First-principles data

- wurtzite GaN in P63mc, Zn_Ga-Mg_Ga complex, charge 0, spin 1, about Cs symmetry, nucleus: Ga with 4 N at 1.93 to 1.95 Å, 3.76 Å from the atom with the most spin, mean of 2 alike: PBEsol on HSE06 geometries (remark: probably depends on the cell's size; not a gapped ground state in this method) ⁶⁹Ga quadrupole coupling constant -5.84 MHz, local spin population from Voronoi analysis 0.000 electrons
- β-Ga2O3 in C2/m, Li_Ga-Cl_O complex, charge +1, spin 1, on the Ga site with 4 O at a mean 1.84 Å and the O site with 3 Ga at a mean 1.91 Å, about Cs symmetry, nucleus: Ga with 4 O at 1.83 to 1.86 Å, 3.19 Å from the atom with the most spin, mean of 2 alike: DD-PBE0 on HSE06 geometries ⁶⁹Ga quadrupole coupling constant 18.0 MHz, local spin population from Voronoi analysis -0.003 electrons